First-principles data

BaCa2P2 (barium calcium phosphide) (P-3m1, no. 164), +3% uniaxial deformation along [11-20]; MS-PBEl; energy relative to the unstrained cell: 4.563 meV/atom; uniaxial stress, positive in tension: 1.516 GPa